First-principles data

| formula | symmetry | case | functional | substitution energy E_sub [eV] |
|---|---|---|---|---|
| La₃Ru₂Zn₉ | C2/m, no. 12 | strontium substitutional on lanthanum (Sr(La)) (17-fold site), 1 out of 6 | r²SCAN | 0.94 |